[DFT-r2SCAN] Hf2Zr2C3O in R-3m, at 10 GPa: a-axis lattice constant = 3.252 Å, c-axis lattice parameter = 31.70 Å, density ρ = 10.15 g/cm3, nearest-neighbor distance averaged over all atoms = 2.261 Å, smallest first-neighbour distance of oxygen = 2.349 Å, d_max from O to its first coordination shell = 2.349 Å